{"formula": "bilayer of GaSe-type GaInSe2 (Se-Ga-In-Se from the bottom) on GaSe-type GaInSe2 (Se-In-Ga-Se from the bottom) in AbbA BaaB stacking", "case": "anion positions in capital letters, lowest atomic plane first", "xc": "LDA", "remark": "not checked against measurements", "interlayer spacing d (between the facing atomic planes) [angstrom]": 3.078, "rigid-layer shear mode frequency [cm⁻¹]": 12.9, "interlayer breathing frequency ωLB in the rigid-layer model [cm⁻¹]": 25.2}
{"formula": "a bilayer of PtSSe (S-Pt-Se from the bottom) on SnS2 in AbC AbC stacking", "case": "sites lettered from the bottom, anions in capitals, strained to a common lattice", "xc": "r2SCAN+rVV10", "remark": "not checked against measurements", "interlayer spacing d (between the facing atomic planes) [angstrom]": 2.902, "electrostatic potential of the top vacuum region relative to the bottom one [mV]": 561.6, "rigid-layer shear mode frequency [cm⁻¹]": 19.9, "interlayer breathing frequency ωLB in the rigid-layer model [cm⁻¹]": 28.2, "interlayer electron transfer (bottom to top) [×10¹² cm⁻²]": 4.55}
{"formula": "bilayer of BiTeI (I-Bi-Te from the bottom) on BiTeI (Te-Bi-I from the bottom) in AbC AcB stacking", "case": "anion positions in capital letters, lowest atomic plane first", "xc": "LDA", "remark": "not checked against measurements", "interlayer spacing d (between the facing atomic planes) [angstrom]": 3.116, "electrostatic potential of the top vacuum region relative to the bottom one [mV]": 8.2, "rigid-layer shear mode frequency [cm⁻¹]": 11.5, "interlayer breathing frequency ωLB in the rigid-layer model [cm⁻¹]": 23.3, "interlayer electrostatic potential difference (top minus bottom, averaged over each layer's atoms) [mV]": 8.1}
{"formula": "bilayer of HfSSe (S-Hf-Se from the bottom) in AbC AcB stacking", "case": "anion positions in capital letters, lowest atomic plane first", "xc": "LDA", "remark": "not checked against measurements", "interlayer spacing d (between the facing atomic planes) [angstrom]": 2.950, "electrostatic potential of the top vacuum region relative to the bottom one [mV]": 4.2, "rigid-layer shear mode frequency [cm⁻¹]": 11.8, "interlayer breathing frequency ωLB in the rigid-layer model [cm⁻¹]": 29.3}
{"formula": "bilayer of GaSe-type GaInS2 (S-Ga-In-S from the bottom) on SnS2 in AbC AccA stacking", "case": "stacking sequence read from the bottom up, capital letters denote anions, lattice-matched by strain", "xc": "r2SCAN+rVV10", "remark": "not checked against measurements", "interlayer spacing d (between the facing atomic planes) [angstrom]": 3.106, "electrostatic potential of the top vacuum region relative to the bottom one [mV]": -390.0, "rigid-layer shear mode frequency [cm⁻¹]": 16.9, "interlayer breathing frequency ωLB in the rigid-layer model [cm⁻¹]": 30.5, "interlayer electron transfer (bottom to top) [×10¹² cm⁻²]": -1.94}
{"formula": "bilayer of α-In2Se3-type Al2Se3 (fourfold side down) in AbBcA CbBaC stacking", "case": "anion positions in capital letters, lowest atomic plane first", "xc": "r2SCAN+rVV10", "remark": "rough, as the gap is nearly or fully closed", "interlayer spacing d (between the facing atomic planes) [angstrom]": 3.348, "rigid-layer shear mode frequency [cm⁻¹]": 12.9, "interlayer breathing frequency ωLB in the rigid-layer model [cm⁻¹]": 25.5}
{"formula": "R-type MoSi2N4 bilayer with AbBcBbA BcCaCcB stacking", "case": "under -4% biaxial strain, stacking listed bottom to top, anions in uppercase", "xc": "LDA", "remark": "not checked against measurements", "interlayer spacing d (between the facing atomic planes) [angstrom]": 3.014, "electrostatic potential of the top vacuum region relative to the bottom one [mV]": 79.9, "rigid-layer shear mode frequency [cm⁻¹]": 14.0, "interlayer breathing frequency ωLB in the rigid-layer model [cm⁻¹]": 26.5, "interlayer electrostatic potential difference (top minus bottom, averaged over each layer's atoms) [mV]": 77.7}
{"formula": "a bilayer of ZrSSe (S-Zr-Se from the bottom) on SnS2 in AbC AbC stacking", "case": "sites lettered from the bottom, anions in capitals, strained to a common lattice", "xc": "r2SCAN+rVV10", "remark": "not checked against measurements", "interlayer spacing d (between the facing atomic planes) [angstrom]": 3.011, "electrostatic potential of the top vacuum region relative to the bottom one [mV]": -15.1, "rigid-layer shear mode frequency [cm⁻¹]": 18.4, "interlayer breathing frequency ωLB in the rigid-layer model [cm⁻¹]": 33.7, "interlayer electron transfer (bottom to top) [×10¹² cm⁻²]": -1.29}